{"formula": "In5Al2As5P2", "sg": "R3m", "xc": "DFT-PBEsol", "elastic-constant Debye temperature TD [K]": 282.6}
{"formula": "L12 Mn3Ge", "case": "(001) biaxial strain, ε = -1%", "xc": "HSEsol", "remark": "doubtful", "V/N [Å³ per atom]": 15.9}